DFT results

Calculations on an O atom (bonded to 1 In, 1 Ga and 1 Zn; 3.74 Å from the defect) (the higher in coupling of 2 such) at an O vacancy holding one H (charge +1; as H on metal; the missing O was bonded to 1 Ga and 2 Zn; nearest metals Ga at 1.9 Å, Zn at 2.1 Å, Zn at 2.2 Å, Zn at 3.0 Å and Ga at 3.0 Å) in low-density amorphous structure of InGaZnO₄ at 5.24 grams per cubic centimetre with HSE06 on r2SCAN geometries (remark: such values missed their lab check; a learned potential made the glass; includes a lasting rearrangement of the glass) yield a quadrupole coupling C_Q of ¹⁷O of 5.32 MHz.